compound; symmetry; theory; remark; formation energy referenced to the F-43m phases of SiGe and SiC [meV/atom]
Si₄GeC₃; P-43m; rSCAN; -; 433.2
Si₂GeC; P-4m2; DFT-PBE; doubtful: the cell and its end members may not have kept one structure; 448.3